W2Mo2Se7Te in P3m1, -4.5% biaxial strain in the (0001) plane, other dimensions held by PBE+D3(BJ) → computed band gap 0.35 eV
Ga₂GeSiO₇ in Cm, no. 8 by MACE-MPA-0 (machine-learned potential) (remark: without LO-TO splitting) → ω_max(Γ) 1001 cm^-1
Nb4N in Pm-3m by WC → average DOS within approximately ±0.2 eV of the Fermi level 0.961 states/eV per atom
BiSb₃Pb₄O₁₄ in R3̄m, no. 166 by PW91 (remark: doubtful: it includes the strain energy of another functional's geometry) → heat of formation -0.88 eV atom⁻¹